Calculated properties

When LiCa2AuO4 (space group No. 123) is calculated with r2SCAN, the density is 5.87 g/cc, the energy above the lowest-energy combination of other phases is 37 meV/atom and the cohesive energy is 4.67 eV/atom.

We ran r2SCAN on GeIrO4 (space group No. 109) and found that its density is 9.07 g/cc and its cohesive energy is 5.08 eV/atom.

We ran r²SCAN+U on LiCo2AsO6 (space group C2/m) (no spin) and found that its density is 4.89 g/cc.

We ran r2SCAN on Ba4Cu2Hg2O9 (space group Pmmm) and found that its density is 7.25 g/cc, its energy above the lowest-energy combination of other phases is 74 meV/atom, its cohesive energy is 4.19 eV/atom and its total density of states (TDOS) at E_F is 0.19 per eV per atom.

When Au3Pb2P2 (space group No. 166) is calculated with r2SCAN, the density is 10.64 g/cc and the total density of states (TDOS) at E_F is 0.205 per eV per atom.

We ran r²SCAN+U on ScVF6 (space group No. 225) and found that its density is 2.83 g/cc and its energy above the lowest-energy combination of other phases is 6 meV/atom.

When KGe2N3 (space group No. 60) is calculated with r2SCAN, the density is 4.80 g/cc, the energy above the lowest-energy combination of other phases is 43 meV/atom and the cohesive energy is 4.09 eV/atom.

When RbZnGaAs2 (space group No. 119) is calculated with r2SCAN, the density is 4.94 g/cc, the energy above the lowest-energy combination of other phases is 28 meV/atom and the cohesive energy is 2.66 eV/atom.

We ran r²SCAN+D4 on PtSeS (space group No. 156) and found that its density is 8.43 g/cc and its energy above the lowest-energy combination of other phases is 11 meV/atom.

Experimentally, YCo5 (P6/mmm) has a density of 7.69 g/cm³ (approximate). When YCo5 (space group Imma) is calculated with r2SCAN, the density is 7.70 g/cc, the energy above the lowest-energy combination of other phases is 12 meV/atom, the cohesive energy is 4.71 eV/atom and the total density of states (TDOS) at E_F is 0.73 per eV per atom.

When ZnBeCr4S8 (space group No. 216) is calculated with r2SCAN, the density is 3.76 g/cc, the energy above the lowest-energy combination of other phases is 4 meV/atom and the cohesive energy is 4.14 eV/atom.

We ran r2SCAN on LaPtP (space group No. 194) and found that its density is 9.52 g/cc, its cohesive energy is 5.88 eV/atom and its total density of states (TDOS) at E_F is 0.29 per eV per atom.